Task: estimate the rev-vdW-DF2 result for Sc₂Ge₂SeS₄ (P3m1).
Answer: Sc₂Ge₂Se₅–Sc₂Ge₂S₅ mixing energy (P3̄m1 endmembers as reference) 15.30 meV atom⁻¹

Task: estimate the rVV10 result for Sc₂Ge₂Se₂S₃ (P3m1) (remark: doubtful: the cell and its end members may not have kept one structure).
Answer: Sc₂Ge₂Se₅–Sc₂Ge₂S₅ mixing energy (P3̄m1 endmembers as reference) 13.44 meV atom⁻¹

Q: What does LDA give for Sc2Ge2Se3S2 (P-3m1) (remark: doubtful: the cell and its end members may not have kept one structure)?
A: The Sc₂Ge₂Se₅–Sc₂Ge₂S₅ mixing energy (P3̄m1 endmembers as reference) is 13.47 meV atom⁻¹.